Calculated properties

Co3(AsO4)2·8H2O in C2/m by r2SCAN+U+rVV10 -> rigidity modulus 28 GPa, Young's modulus of elasticity 71 GPa